## La$_{5}$Sc$_{4}$Au$_{4}$ (I4/m)
r²SCAN results
log moment slope with log volume: 3.92
hydrostatic bulk modulus: 51.5 GPa

## C$_{20}$H$_{28}$MnNa$_{2}$O$_{26}$ (C2/m)
r2SCAN+U+rVV10 results
electron density of states mass: 6.0 m_e
effective density of conduction states at 300 K: 3.7e+20 per cm³
distance to the next conduction band of its spin: 0.38 eV
distance to the conduction bottom of the other spin: 0.01 eV
hole density of states mass: 13 m_e
effective density of valence states at 300 K: 1.2e+21 per cm³

## Sc$_{4}$Pt$_{2}$Zn$_{5}$ (P2/m)
r²SCAN results
plasma frequency: 3.67 eV
rms Fermi velocity: 4.06 ×10⁵ m/s
resistivity times mean free path: 16.1 ×10⁻¹⁶ Ω m²
lowest plasma frequency: 3.29 eV
highest plasma frequency: 4.12 eV
resistivity times mean free path along best axis: 13.8 ×10⁻¹⁶ Ω m²

## PbGa2HfCl8 (P2/m)
r2SCAN+rVV10 results
nearest neighbours (Hf–Cl): 2.40 Å
nearest neighbours (Ga–Cl): 2.72 Å
nearest neighbours (Pb–Cl): 2.85 Å

## Pb$_{2}$AsAt (R-3m)
r2SCAN+rVV10 results
states at Fermi level with spin-orbit coupling: 0.07 per eV per atom

## MgTiIn2 (P4/mmm)
r²SCAN results
interband ε2 (0.5 eV): 15
interband ε2 (0.75 eV): 26
interband ε2 (1 eV): 32
interband ε2 (1.25 eV): 31
interband ε2 (1.5 eV): 31
interband ε2 (2 eV): 22

## CaNiSi$_{3}$ (I4mm)
r²SCAN results
formation energy: -0.49 eV per atom

## CuVF$_{6}$ (P-1)
r²SCAN results
elastic constant (C45): -2.1 GPa
elastic constant (C46): 7.1 GPa
elastic constant (C56): -25.5 GPa

## C$_{8}$H$_{9}$CuF$_{8}$N$_{4}$Sb (P4/nmm)
r2SCAN+rVV10 shifted to the HSE06 gap results
refractive index at 589 nm (across c): 1.64
refractive index at 589 nm (along c): 1.71

## TaPd$_{2}$Pt (I-4m2)
r²SCAN results
electrons per atom (filled shells, Ta 5d): 3.7
band centre from the Fermi level (filled shells, Ta 5d): -3.44 eV
electrons per atom (filled shells, Pd 4d): 9.2
band centre from the Fermi level (filled shells, Pd 4d): -3.64 eV
electrons per atom (filled shells, Pt 5d): 8.9
band centre from the Fermi level (filled shells, Pt 5d): -3.90 eV

## Ca$_{2}$FeO$_{4}$ (I4$_{1}$/acd)
r2SCAN+U results
resistivity times mean free path along worst axis: 273 ×10⁻¹⁶ Ω m²
spin polarisation of current: 100 %

## NbPt$_{6}$Sn (P4/mmm)
r²SCAN results
states at Fermi level with spin-orbit coupling: 0.64 per eV per atom

## Mg$_{5}$InSn$_{6}$ (Immm)
r²SCAN results
shear modulus: 10.1 GPa
Young's modulus: 28.3 GPa
Poisson ratio: 0.41
density: 5.46 g/cm³
hydrostatic bulk modulus: 49.9 GPa
universal anisotropy index: 1.6

## LaAu2Sn2 (I4/mmm), 119Sn Mössbauer spectrum
r²SCAN results
isomer shift against CaSnO3 or SnO2 (Sn): 2.08 mm/s
quadrupole splitting (Sn): 1.18 mm/s
field gradient Vzz (Sn): -14.2 ×10²¹ V/m²
field gradient's asymmetry (Sn): 0.00

## HfZr3Cu2 (P4mm)
r²SCAN results
states at Fermi level with spin-orbit coupling: 0.48 per eV per atom
cohesive energy with spin-orbit coupling: 5.23 eV/atom

## C$_{5}$H$_{3}$N$_{3}$OS (C2/c)
r²SCAN results
r2SCAN gap without the coupling: 2.63 eV